First-principles data

crystal, case, theory, remark, "common logarithm of the fraction of sites occupied by the intact molecule at equilibrium at 250 °C, disregarding reactions"
Mo(110) (clean surface), "bis(ethylcyclopentadienyl)ruthenium adsorbed on a full inhibitor layer of butylphosphonic acid (bound by BuPO3H2 → PC4H10O3* + ½ H2; 5.9 per nm²), less one molecule per cell,, 1.54 nm² cell, gas at 10 Pa", transition-state theory on rev-vdW-DF2//r²SCAN+rVV10, not checked against measurements; the reference layer relaxed to a lower form; with estimated vibrations, -9.7
Cu(111) (clean surface), "RuO4 adsorbed on a full inhibitor layer of iodoethane (bound by EtI → C2H5* + I*; 2.7 per nm²), 1.48 nm² cell, gas at 10 Pa", transition-state theory on optB88-vdW//r²SCAN+rVV10, not checked against measurements; with estimated vibrations, 0.0